According to HSE06, CoPS (space group #31) has a bulk modulus of 156 GPa. At the MACE-MPA-0 (machine-learned potential) level, Ta$_2$Nb$_3$HfC$_6$ (space group #156) shows a bulk modulus of 340 GPa.